Computed values

We ran PBEsol on Y4PSb3 (Cmmm) and found that its formation enthalpy is -1.28 eV atom⁻¹. We ran r²SCAN on tantalum dioxide (P21/c) and found that its formation enthalpy is -2.85 eV atom⁻¹. We ran HSE06 on Be4HgTe5 (I-4m2) (remark: doubtful: it includes the strain energy of another functional's geometry) and found that its formation enthalpy is -0.41 eV atom⁻¹. We ran PBEsol on CsAgBr2I (I4/mmm) and found that its formation enthalpy is -1.02 eV atom⁻¹. We ran r²SCAN on Co8Mn3AlGa4 (Pm-3m) and found that its formation enthalpy is -0.26 eV atom⁻¹. When K2CaSnO4 (P2/m) is calculated with r²SCAN, the formation enthalpy is -2.17 eV atom⁻¹. When Rb2I3BrF2 (Amm2) (Amm2 atomic arrangement with 0% mixed pairs) is calculated with SOGGA (remark: doubtful: it includes the strain energy of another functional's geometry), the formation enthalpy is -1.43 eV atom⁻¹. When Pb5SnZnS7 (R3m) is calculated with MACE-MPA-0 (machine-learned potential), the formation enthalpy is -0.48 eV atom⁻¹. We ran r2SCAN+D3(BJ) on AgNCO (Cm) and found that its formation enthalpy is 0.37 eV atom⁻¹. When Pd3Se4 (C2/m) is calculated with HSE06, the formation enthalpy is -0.33 eV atom⁻¹. We ran AM05 on Cd3HgS4 (Pmm2) (remark: doubtful: it includes the strain energy of another functional's geometry) and found that its formation enthalpy is -0.47 eV atom⁻¹. We ran HSE06 on Na2Hg2GeSn (P-6m2) and found that its formation enthalpy is -0.08 eV atom⁻¹. When Li4Zn3 (P6/mmm) is calculated with WC, the formation enthalpy is -0.15 eV atom⁻¹. We ran LDA on GeC2N2Se2 (P-1) (remark: doubtful: it includes the strain energy of another functional's geometry) and found that its formation enthalpy is 0.43 eV atom⁻¹. We ran TPSS on PdAu (R-3m) and found that its formation enthalpy is -0.06 eV atom⁻¹. When MgGeIn2Ga2O8 (Cm) is calculated with PBEsol, the formation enthalpy is -1.76 eV atom⁻¹. We ran PET-OMAD-S (machine-learned potential) on AlInS2 (R3m) and found that its formation enthalpy is -0.80 eV atom⁻¹. We ran r²SCAN on Pb2Sn2S3Te (Cm) and found that its formation enthalpy is -0.48 eV atom⁻¹. We ran LDA on CO (Fm-3m) and found that its formation enthalpy is 2.16 eV atom⁻¹. We ran r²SCAN on Au2HgSnS2Te2 (Fmm2) and found that its formation enthalpy is -0.10 eV atom⁻¹. We ran SevenNet-0 (machine-learned potential) on LaCu6As2 (P4/mmm) and found that its formation enthalpy is -0.31 eV atom⁻¹. When CsPuCO5 (P63/mmc) is calculated with mBEEF (remark: doubtful: it includes the strain energy of another functional's geometry), the formation enthalpy is -2.54 eV atom⁻¹. When MgV3N (Pm-3m) is calculated with MS0, the formation enthalpy is -0.35 eV atom⁻¹. We ran LDA on CaZnCdSO6 (R3) and found that its formation enthalpy is -1.75 eV atom⁻¹. When Mg3Hg2S5 (I-4m2) is calculated with r²SCAN, the formation enthalpy is -1.06 eV atom⁻¹. We ran vdW-DF2 on Hf2TaPtS8 (P3m1) and found that its formation enthalpy is -1.28 eV atom⁻¹. We ran PBEsol on double perovskite Ba2YSbO6 (Fm-3m) and found that its formation enthalpy is -2.83 eV atom⁻¹. We ran PBEsol on Sc6Ag2Ga3Sn (I4mm) and found that its formation enthalpy is -0.53 eV atom⁻¹. We ran r2SCAN+rVV10 on Si6H12N3OP (R3m) and found that its formation enthalpy is -0.33 eV atom⁻¹. We ran PBEsol on a sheet of Hg3Ga3Se4Te2 and found that its formation enthalpy is -0.17 eV atom⁻¹. We ran PET-OMat-S (machine-learned potential) on Cu2CaSiSSe3 (Cm) and found that its formation enthalpy is -0.73 eV atom⁻¹. We ran r2SCAN+rVV10 on BaLi4Sb2 (R-3m) and found that its formation enthalpy is -0.92 eV atom⁻¹.